Computed values

[r2SCAN+rVV10] ordered Rb0.5K0.5NpCl4 [P-1, no. 2]: a-axis hole effective mass = 29 m₀
[r2SCAN] PaCuKS3 [Cmcm, no. 63]: a-axis hole effective mass = 23 m₀
[r2SCAN+U] SrMn3C4O12 [R32, no. 155]: m* of holes parallel to the (001) plane = 7.5 m₀, hole effective mass along c = 6.4 m₀
[r2SCAN] LuLiOSe [P4/nmm, no. 129]: m* of holes parallel to the (001) plane = 0.50 m₀, hole effective mass along c = 2.3 m₀
[r2SCAN+rVV10] NbLiRb2Se4 [Fddd, no. 70]: a-axis hole effective mass = 1.1 m₀, hole effective mass along c = 1.4 m₀, b-axis hole effective mass = 3.9 m₀
[r2SCAN] ZnTb2BaO5 [Pnma, no. 62]: b-axis hole effective mass = 0.60 m₀, a-axis hole effective mass = 0.90 m₀, hole effective mass along c = 11 m₀
[r2SCAN+rVV10] Cs3K2AgBi2 [R-3m]: m* of holes parallel to the (001) plane = 2.1 m₀, hole effective mass along c = 0.97 m₀
[r2SCAN+rVV10] Sn3NaSbTe5 [R3m, no. 160]: m* of holes parallel to the (001) plane = 0.32 m₀, hole effective mass along c = 0.64 m₀
[r2SCAN+rVV10] Bi2Ba3 [I-42d, no. 122]: m* of holes parallel to the (001) plane = 0.51 m₀, hole effective mass along c = 1.1 m₀
[r2SCAN] Rb2Al2O(AsO4)2 [P-1]: hole mass m_h at 16° off the b-axis = 6.2 m₀, effective hole mass along a direction 13° from the a axis = 8.2 m₀, effective mass of holes at 14° to the ab-plane normal = 13 m₀
[r2SCAN+rVV10] DyTlSe2 [R-3m, no. 166]: m* of holes parallel to the (001) plane = 0.44 m₀, hole effective mass along c = 0.16 m₀
[r2SCAN+rVV10] NiTlSbS3 [P21/m, no. 11]: b-axis hole effective mass = 0.65 m₀, hole mass along an axis tilted 7° from [101] = 3.1 m₀, hole mass along an axis tilted 6° from [10−1] = 21 m₀